Computed values

[r2SCAN+rVV10] AlMe2Cl adsorbed on fluorinated hexagonal La2O3(0001), with 15.0 F per nm², coverage 0.83 per nm², intact (remark: one of several forms of this termination; the surface is metastable, as it has a lower form): deformation energy of the surface = 0.36 eV, E_def(adsorbate) = 0.37 eV, interaction energy (E_int) of the distorted fragments, adsorbate and surface = -2.49 eV, dispersion component of the adsorption energy from the nonlocal correlation functional = -0.37 eV
[transition-state theory on HSE06-D3(BJ)//r2SCAN+rVV10] a-HfO2 with a surface OH coverage of 6.7 per nm², (cyclopentadienyl)tris(dimethylamido)hafnium adsorbed on a full inhibitor layer of 2,2,6,6-tetramethyl-3,5-heptanedione (enol) (bound by Hthd + OH* → C11H19O2* + H2O; 1.7 per nm²), less one molecule per cell,, 1.19 nm² cell, gas at 10 Pa (remark: not checked against measurements; one patch of a glass that a learned potential made; with estimated vibrations): log10 of the equilibrium fractional coverage by the intact molecule at 250 °C, ignoring reactions = -3.2
[rev-vdW-DF2] the reaction SiCl* + H* → HCl* + Si* on Si-terminated tetragonal MoSi2(112) precovered with 14.5 O per nm², 1.24 nm² cell (remark: this method missed its lab check on clean surfaces' barriers; the layer has a lower arrangement that the search missed; the barrier may be too high, as the path starts above the reactants' lowest state; the surface itself rearranges; the layer rearranges into a higher form than its reference, and a lower one may exist; may include a further rebuilding of the surface): difference in gas-referenced transition-state energy between the covered and clean surfaces (covered − clean) = 2.64 eV
[transition-state theory on PBE0-D3(BJ)] gas-phase reaction Li(OEt) → LiH + MeCHO (remark: not checked against measurements; the saddle lies below the separated products): log10 of the high-pressure-limit rate constant in s⁻¹ at 200 °C = -5.9, log10 of the high-pressure-limit rate constant in s⁻¹ at 300 °C = -1.8, log10 of the high-pressure-limit rate constant in s⁻¹ at 400 °C = 1.0